Calculated properties

DFT (PBE) gives Pa2O3N in P-4m2, No. 115 a theoretical energy band gap of 0.00 eV.
HSE06, on the structure from r²SCAN, of the electrons alone, at long wavelengths predicts that RbTiF5 in C2/m, No. 12 has a n (HSE06) of 1.489 and a birefringence at the HSE06 level of 0.040.
an optimally tuned hybrid (PBE-based, with a spin-orbit correction) predicts that TlSnBrF2 in Ima2, No. 46 has a theoretical smallest vertical gap minus fundamental gap at the optimally tuned hybrid level of 0.24 eV.
DFT (PBE) gives CuGe2P2 in I4_1/amd, No. 141 (compare: mixture) a DFT-PBE atomic volume of 20.01 Å^3/atom and a ΔEf (PBE) of -0.050 eV atom⁻¹.
r2SCAN meta-GGA predicts that Cs3BiS4 in R3c, No. 161 has a crystallographic density Dx of 3.99 g/cm^3, an E_hull (compound itself excluded from the hull) of 91 meV per atom and an E_coh of 2.96 eV atom⁻¹.
r²SCAN+rVV10 gives delafossite YCuO2 in R-3m a principal component of the electric field gradient at the copper nucleus of -8.99 10²¹ V/m², an EFG asymmetry parameter η at Cu of 0.00, a quadrupole resonance frequency ν_NQR of ⁶³Cu of 23.92 MHz and a ⁶³Cu nuclear quadrupole coupling constant (NQCC) of 47.85 MHz.
DD-r²SCANH with spin-orbit coupling predicts that SiSeS in I212121 has a smallest vertical gap relative to the band gap Eg, both from DD-r2SCANH of 0.05 eV.
r2SCAN meta-GGA predicts that Sc3Mg in P6_3/mmc, No. 194 (remark: the magnetic order is undecided) has a largest atomic magnetic moment of 0.39 μ_B, a spontaneous magnetization of 0.21 T, an abs((N_↑ − N_↓)/(N_↑ + N_↓)) at EF of 23 % and a magnetic energy difference ΔE = E_other − EFM (lowest-energy other order) of 2 meV per magnetic atom.
r2SCAN meta-GGA gives SrTaN2 in R-3m, No. 166 a net spin moment of 0.00 μB per atom.
r²SCAN with independent particles and r²SCAN's gap, where absorption reaches 1 per μm predicts that BaCaSi in P4/nmm, No. 129 has an E(α = 1 μm⁻¹) of 0.25 eV.
r2SCAN meta-GGA predicts that YBi2O4Br in P4/mmm has a theoretical smallest direct gap of 2.26 eV.
HSE06, intrinsic part, bands filled at 300 K predicts that SrAu2Si2 in I4/mmm has an intrinsic spin Hall conductivity calculated with HSE06 of 141 ħ/e S/cm and a HSE06 spin Hall conductivity with spin polarization parallel to the spin current of 163 ħ/e S/cm.
r2SCAN meta-GGA gives Rb4Ta3SbO12 in R3m (remark: without LO-TO splitting) a highest-frequency Γ mode without LO–TO splitting of 847 cm-1.
r²SCAN+rVV10 gives NaCl-type TlI a crystallographic density Dx of 6.55 g/cm^3 and an E_coh of 2.61 eV atom⁻¹. Measurements on TlI (Cmcm) find a cohesive energy of 425 kJ/mol, or 2.2 eV per atom (heats of formation). Measurements on TlI (phase not stated) find a density of 7.1 g/cm³ (one of two forms listed, form not named).
HSE06 hybrid DFT gives PtSnS in Pca2_1, No. 29 a theoretical energy band gap of 1.02 eV.
r2SCAN meta-GGA gives NaCl-type CsBr (no spin) an average volume per atom of 48.9 Å^3/atom.